First-principles data

Compound  Symmetry  System  Functional  Remark  Result  observed
TaW4  I4/m  -  DFT-HSE06  -  elastic stiffness constant C33 525.9 GPa; elastic stiffness constant C44 127.0 GPa; ν_VRH 0.300; longitudinal sound velocity vl (polycrystalline) 5.111 km/s; polycrystalline transverse sound velocity 2.733 km/s; Debye temperature ΘD from the average sound velocity 359.4 K  Ta0.20W0.80 (alloy, A2 (bcc), Im-3m): Debye temperature 354 K (calorimetric, low-temperature limit)
IrCoNi2Al4  Fmmm  -  PET-OMat-S (machine-learned potential)  -  Voigt–Reuss–Hill shear modulus 62.82 GPa; Hill Young's modulus EH 168.2 GPa; maximum phonon frequency at Γ (simulation cell) 382.5 1/cm; energy relative to the Pmm2 ordering 1.394 meV/atom; ν_VRH 0.339; longitudinal sound velocity vl (polycrystalline) 5.700 km/s  -
Fe3SnCd2  P4/mmm  with the lattice vectors of Fe3GaCd2  DFT (LDA)  doubtful: it relaxed to a cell whose proportions differ from the given one's by over 8%  total magnetic moment per atom 0.80 Bohr magnetons per atom  -
Cu4Al2InBS8  C2  +1% biaxial strain in the (001) plane  TM  -  conduction-band effective mass 0.22 m_e  -
NbRuCoPt  Pmmm  +3% biaxial strain parallel to (001)  DFT-r2SCAN  -  density of states N(E) averaged over approximately EF ± 0.2 eV 0.762 states/eV per atom; mean magnitude of the group velocity on the Fermi surface 3.461 10⁵ m/s; ΔE vs. the undeformed cell 34.58 meV/atom; mean in-plane normal stress in the tension-positive convention 12.50 GPa  -
TiCu3  Pm-3m  -  DFT-PBEsol  -  mean atomic volume 12.9 Å³ per atom  -
Al2NbW5  Cmmm  -  DFT-HSE06  -  density of states N(E) averaged over approximately EF ± 0.4 eV 0.475 states/eV per atom  -
V2O5  Pnma  -  DFT-PBEsol  -  computed energy gap 1.99 eV  V2O5 (Pmmn): band gap 2.34 eV
HfNbF6  P4/mmm  67% unlike-species pairs, P4/mmm ordering  AM05  -  mean atomic volume 17.6 Å³ per atom  -
CsH2PO4  Fdd2  -  DFT-PBEsol  -  computed energy gap 5.40 eV  -
Lu2S3  R-3m  -1% biaxial strain parallel to (0001)  rev-vdW-DF2  -  hole conductivity effective mass (directional harmonic mean) 0.715 m_e; ΔE vs. the undeformed cell 2.108 meV/atom; mean in-plane normal stress in the tension-positive convention -1.270 GPa  -
Li2TaBiO6  R3  -  SevenNet-0 (machine-learned potential)  -  elastic stiffness constant C44 70.71 GPa; ν_VRH 0.224; longitudinal sound velocity vl (polycrystalline) 4.874 km/s; polycrystalline transverse sound velocity 2.907 km/s; Debye temperature ΘD from the average sound velocity 424.9 K  -
HT-CuCN  R3m  on the lattice of AgCN  r²SCAN+D3(BJ)  -  mean nearest-neighbour distance 1.449 angstrom; ⟨dNN⟩ (Cu site, 2-fold coordination) 2.027 angstrom  -
Ge4SnS2Se3  R-3m  -  PET-OMat-S (machine-learned potential)  -  lowest zone-centre optic mode frequency (negative when imaginary) -108.3 1/cm  -
Mg2ScAs2  P-3m1  -  rVV10  -  density of states N(E) averaged over approximately EF ± 0.2 eV 0.499 states/eV per atom  -
B2SbAs  Cm  50% unlike-species pairs, Cm ordering  HSEsol  -  computed energy gap 1.22 eV  -